Calculated properties

DFT-r2SCAN gives a (010)-oriented monoclinic AlAsGaSb surface (space group Cm) (4.2 Å film) an electron affinity χ of 3.70 eV.